{"compound": "a-InGaZnO4 model prepared by cooling at 270 K/ps", "system": "18 O atoms (those within 4 Å of the defect) at an O vacancy holding one H (charge -1; as H on metal; the missing O was bonded to 2 In and 1 Ga; nearest metals Zn at 1.5 Å, In at 1.9 Å, Zn at 2.1 Å, Zn at 2.6 Å and Ga at 3.0 Å)", "method": "r²SCAN", "remark": "not checked against measurements; a learned potential made the glass; metals trap two of the electrons, and in HSE06 such forms are almost never as stable as charge +1; includes a lasting rearrangement of the glass; without the cell's charged background, about 0.2 eV higher per unit of positive charge", "site-averaged initial-state O 1s CLBE shift relative to the same sites without the defect [eV]": 0.01}